Calculated properties

Within CHGNet 0.3.0 (machine-learned potential), RuIr (space group Pm3̄m) is found to have an atomic volume of 14.6 Å3/atom.